{"formula": "WP", "sg": "P6̄m2", "xc": "PET-OMAD-S (machine-learned potential)", "energy relative to the Pnma structure [meV/atom]": -28.37}
{"formula": "anatase-type ZrO₂", "xc": "LDA", "energy relative to the Pnma structure [meV/atom]": 40.75}